Calculated properties

1. pristine Cu(111), reaction [CHO2]* + HfCp(NMe2)3 → NMe2* + [CHO2]Hf(C5H5)(NMe2)2* (HfCp(NMe2)3 = (cyclopentadienyl)tris(dimethylamido)hafnium) at a full inhibitor layer of HCOOH (bound by HCOOH → CHO2* + ½ H2; 6.7 per nm²), less one molecule per cell,, 1.48 nm² cell, gas at 10 Pa: transition-state theory on optB88-vdW//r2SCAN+rVV10 (remark: not checked against measurements; an unconfirmed saddle; with estimated vibrations) log10 k_fwd (k_fwd in s⁻¹, adsorbed reactant) at 250 °C 7.7
2. pristine Ru(0001), reaction [C5H9O2]* + Ru(tmm)(CO)3 → [C5H9O2]Ru(tmm)(CO)2* + CO (Ru(tmm)(CO)3 = tricarbonyl(trimethylenemethane)ruthenium) at a full inhibitor layer of pivalic acid (bound by tBuCOOH → C5H9O2* + ½ H2; 3.8 per nm²), less one molecule per cell,, 1.57 nm² cell, gas at 10 Pa: transition-state theory on rev-vdW-DF2//r2SCAN+rVV10 (remark: not checked against measurements; from a constrained structure, not a true saddle; the products lie above the transition state; with estimated vibrations) log10 k_fwd (k_fwd in s⁻¹, adsorbed reactant) at 250 °C 3.0
3. amorphous Al₂O₃ surface with an OH density of 7.2 nm⁻², reaction Mo(cht)(CO)3 → Mo(cht)(CO)2* + CO (Mo(cht)(CO)3 = tricarbonyl(cycloheptatriene)molybdenum) at a full inhibitor layer of acetic acid (bound by AcOH + OH* → C2H3O2* + H2O; 5.4 per nm²), less one molecule per cell,, 1.11 nm² cell, gas at 10 Pa: transition-state theory on optB88-vdW//r2SCAN+rVV10 (remark: not checked against measurements; a spectator ligand has slipped on or left its metal; one patch of a glass that a learned potential made; the reference layer relaxed to a lower form; the slab has a lower form; with estimated vibrations) log10 k_fwd (k_fwd in s⁻¹, adsorbed reactant) at 250 °C -14.0
4. methylated a-SiO₂ slab modeling SiOCH, bearing 2.8 Si-CH₃ groups and 1.4 OH groups per nm², reaction O-H* + Ru(chd)(CO)3 → O-Ru(CO)3(chd·H)* (Ru(chd)(CO)3 = tricarbonyl(1,3-cyclohexadiene)ruthenium) at a full inhibitor layer of acetic acid (bound by AcOH + OH* → C2H3O2* + H2O; 0.7 per nm²), 1.45 nm² cell, gas at 10 Pa: transition-state theory on rev-vdW-DF2//r2SCAN+rVV10 (remark: not checked against measurements; a higher saddle may lie on the way; an unconfirmed saddle; one patch of a glass that a learned potential made; the slab may have a lower form; with estimated vibrations) log10 k_fwd (k_fwd in s⁻¹, adsorbed reactant) at 250 °C -14.9